Calculated properties

With HSE06@PBE, we obtain for Ga8Se5S3 (P3m1) ((0001) in-plane biaxial strain of -1%) a calculated band gap of 2.11 eV. With DFT-PBE, we obtain for Ga2Al2P3As (Cm) a volume of 21.5 Å³ per atom. With DFT-PBEsol, we obtain for Hf2Zr2AuCu (C2/m) ((010) in-plane biaxial strain of -1.5%) a longest distance from Zr to its first shell of neighbours of 3.258 Å and a strain normal to the (010) plane of 1.561 %. Calculations on MgSn5Se6 (Cmm2) with DFT (LDA) yield a volume of 25.5 Å³ per atom.